HISS gives the ZrTa2 (10-10) surface (P63/mmc, No. 194) (film thickness 14.4 Å) (remark: doubtful: it includes the strain energy of another functional's geometry) a surface energy of 2.05 J/m2. r2SCAN meta-GGA predicts that the Sc4RuAg3 (110) surface (P4/mmm, No. 123) (film thickness 4.6 Å) has a surface energy of 1.33 J/m2. PBEsol+D3(BJ) gives the InSbSe3 (100) surface (Pnma, No. 62) (film thickness 5.0 Å) (remark: doubtful: it includes the strain energy of another functional's geometry) a surface energy of 0.47 J/m2. r2SCAN meta-GGA predicts that the Mo3Pd2N (001) surface (P4132, No. 213) (film thickness 5.1 Å) has a surface energy of 2.78 J/m2. PBEsol+D3(BJ) predicts that the In2GaN3 (11-20) surface (P-3m1, No. 164) (film thickness 9.6 Å) (remark: doubtful: it includes the strain energy of another functional's geometry) has a surface energy of 2.45 J/m2. MACE-MPA-0 (machine-learned potential) predicts that the PtCu2Al2 (11-20) surface (P3m1, No. 156) (film thickness 6.1 Å) has a surface energy of 1.16 J/m2. r2SCAN meta-GGA gives the CdGa2HfO6 (10-10) surface (P-3m1, No. 164) (film thickness 11.9 Å) a surface energy of 0.44 J/m2. r2SCAN+rVV10 predicts that the HfNiSi2 (100) surface (P4/nmm, No. 129) (film thickness 14.6 Å) has a surface energy of 2.30 J/m2. r2SCAN+SOC gives the BaCu2Al (10-10) surface (P63/mmc, No. 194) (film thickness 11.1 Å) a surface energy of 1.09 J/m2. HISS predicts that the MoP2 (100) surface (Cmc21, No. 36) (film thickness 4.7 Å) (remark: doubtful: it includes the strain energy of another functional's geometry) has a surface energy of 2.74 J/m2. BEEF-vdW gives the TaW5 (100) surface (C2/m, No. 12) (film thickness 14.3 Å) (remark: doubtful: it includes the strain energy of another functional's geometry) a surface energy of 4.21 J/m2. PET-MAD-S 1.6 (machine-learned potential) gives the Rb4SeTe (11-20) surface (R-3m, No. 166) (film thickness 5.8 Å) a surface energy of 0.22 J/m2.